Ca1 Li4 Sb2 (P6_3/mmc, No. 194) (temperature: 600, bands: hse06, doping: 20) was studied in Boltzmann transport with scattering in proportion to the density of states (r2SCAN's bands fitted to HSE06's, with spin-orbit coupling), where its S (n-type, 10²⁰ cm⁻³, 600 K, τ ∝ 1/DOS) equals -213 μV/K and its thermopower at p = 10²⁰ cm⁻³ and T = 600 K with a scattering rate proportional to the density of states equals 58 μV/K.

Ca1 N3 Nd3 O1 (P4/mmm, No. 123) (temperature: 600, doping: 20) was studied in scattering in proportion to the density of states in r2SCAN with spin-orbit coupling, where its S (n-type, 10²⁰ cm⁻³, 600 K, τ ∝ 1/DOS) equals -27 μV/K and its thermopower at p = 10²⁰ cm⁻³ and T = 600 K with a scattering rate proportional to the density of states equals 87 μV/K.

Hg2O (P21/m) (temperature: 600, doping: 20) was studied in scattering in proportion to the density of states in r2SCAN with spin-orbit coupling, where its S (n-type, 10²⁰ cm⁻³, 600 K, τ ∝ 1/DOS) equals -181 μV/K and its thermopower at p = 10²⁰ cm⁻³ and T = 600 K with a scattering rate proportional to the density of states equals 167 μV/K.

Within scattering in proportion to the density of states in r2SCAN with spin-orbit coupling, stannic sulfide (R-3m, No. 166) (temperature: 600, doping: 20) is found to have a S (n-type, 10²⁰ cm⁻³, 600 K, τ ∝ 1/DOS) of -147 μV/K and a thermopower at p = 10²⁰ cm⁻³ and T = 600 K with a scattering rate proportional to the density of states of 334 μV/K.

Al1 H1 Si1 Sr1 (P3m1, No. 156) (temperature: 600, doping: 20) was studied in scattering in proportion to the density of states in r2SCAN with spin-orbit coupling, where its S (n-type, 10²⁰ cm⁻³, 600 K, τ ∝ 1/DOS) equals -198 μV/K and its thermopower at p = 10²⁰ cm⁻³ and T = 600 K with a scattering rate proportional to the density of states equals 118 μV/K.

Within scattering in proportion to the density of states in r2SCAN with spin-orbit coupling, SrSn2As2 (R-3m) (temperature: 600, doping: 20) is found to have a S (n-type, 10²⁰ cm⁻³, 600 K, τ ∝ 1/DOS) of -93 μV/K and a thermopower at p = 10²⁰ cm⁻³ and T = 600 K with a scattering rate proportional to the density of states of 71 μV/K.

Within scattering in proportion to the density of states in r2SCAN with spin-orbit coupling, Bi1 H1 Mg1 Sr1 (P3m1, No. 156) (temperature: 600, doping: 20) is found to have a S (n-type, 10²⁰ cm⁻³, 600 K, τ ∝ 1/DOS) of -153 μV/K and a thermopower at p = 10²⁰ cm⁻³ and T = 600 K with a scattering rate proportional to the density of states of 108 μV/K.

As2 Se1 Te2 (R-3m, No. 166) (temperature: 600, doping: 20) was studied in scattering in proportion to the density of states in r2SCAN, where its S (n-type, 10²⁰ cm⁻³, 600 K, τ ∝ 1/DOS) equals -94 μV/K and its thermopower at p = 10²⁰ cm⁻³ and T = 600 K with a scattering rate proportional to the density of states equals 80 μV/K.

PbTe (P63/mmc) (temperature: 600, bands: hse06, doping: 20) was studied in Boltzmann transport with scattering in proportion to the density of states (r2SCAN's bands fitted to HSE06's, with spin-orbit coupling), where its S (n-type, 10²⁰ cm⁻³, 600 K, τ ∝ 1/DOS) equals -12 μV/K and its thermopower at p = 10²⁰ cm⁻³ and T = 600 K with a scattering rate proportional to the density of states equals -53 μV/K.

Cs1 Pb1 Sb1 (Imm2, No. 44) (temperature: 600, doping: 20) was studied in scattering in proportion to the density of states in r2SCAN with spin-orbit coupling, where its S (n-type, 10²⁰ cm⁻³, 600 K, τ ∝ 1/DOS) equals -230 μV/K and its thermopower at p = 10²⁰ cm⁻³ and T = 600 K with a scattering rate proportional to the density of states equals 214 μV/K.

Within scattering in proportion to the density of states in r2SCAN with spin-orbit coupling, chalcopyrite CuBSe2 (temperature: 600, doping: 20) is found to have a S (n-type, 10²⁰ cm⁻³, 600 K, τ ∝ 1/DOS) of -69 μV/K and a thermopower at p = 10²⁰ cm⁻³ and T = 600 K with a scattering rate proportional to the density of states of 92 μV/K.

As2 Ba1 Sn2 (R-3m, No. 166) (temperature: 600, doping: 20) was studied in scattering in proportion to the density of states in r2SCAN with spin-orbit coupling, where its S (n-type, 10²⁰ cm⁻³, 600 K, τ ∝ 1/DOS) equals -87 μV/K and its thermopower at p = 10²⁰ cm⁻³ and T = 600 K with a scattering rate proportional to the density of states equals 54 μV/K.

Within scattering in proportion to the density of states in r2SCAN with spin-orbit coupling, Li1 Mg1 P1 (P4/nmm, No. 129) (temperature: 600, doping: 20) is found to have a S (n-type, 10²⁰ cm⁻³, 600 K, τ ∝ 1/DOS) of -124 μV/K and a thermopower at p = 10²⁰ cm⁻³ and T = 600 K with a scattering rate proportional to the density of states of 252 μV/K.

lithium hydride (P6_3/mmc, No. 194) (temperature: 600, bands: hse06, doping: 20) was studied in Boltzmann transport with scattering in proportion to the density of states (r2SCAN's bands fitted to HSE06's, with spin-orbit coupling), where its S (n-type, 10²⁰ cm⁻³, 600 K, τ ∝ 1/DOS) equals -124 μV/K and its thermopower at p = 10²⁰ cm⁻³ and T = 600 K with a scattering rate proportional to the density of states equals 166 μV/K.

Within scattering in proportion to the density of states in r2SCAN with spin-orbit coupling, Ba1 Be2 P2 (I4/mmm, No. 139) (temperature: 600, doping: 20) is found to have a S (n-type, 10²⁰ cm⁻³, 600 K, τ ∝ 1/DOS) of -135 μV/K and a thermopower at p = 10²⁰ cm⁻³ and T = 600 K with a scattering rate proportional to the density of states of 107 μV/K.

Au1 Cs1 Te1 (Pmma, No. 51) (temperature: 600, doping: 20) was studied in scattering in proportion to the density of states in r2SCAN with spin-orbit coupling, where its S (n-type, 10²⁰ cm⁻³, 600 K, τ ∝ 1/DOS) equals -71 μV/K and its thermopower at p = 10²⁰ cm⁻³ and T = 600 K with a scattering rate proportional to the density of states equals 122 μV/K.